Calculated properties

compound; space group; method; result
AlHf6N4; P6_3/mmc; r2SCAN meta-GGA; cell volume per atom 14 A^3/atom
Li2TaO3; Immm; r2SCAN+rVV10, for the best-conducting or the mean polarisation; lowest plasmon excitation energy (polarization-averaged or polarized along the best-conducting direction) 2.92 eV